Simulation summary

Crystal	System	Theory	Mean in-plane Young's modulus of the sheet [N/m]
titanium(IV) selenide (TiSe2)	freestanding sheet	CHGNet 0.3.0 (machine-learned potential)	15.24